Calculated properties

cubic Cu<sub>5</sub>Ti in F-43m, no. 216; HSE06; formation energy per atom 0.05 eV/atom
FeNi4 in C2/m; PET-OMat-S (machine-learned potential); formation energy per atom -0.04 eV/atom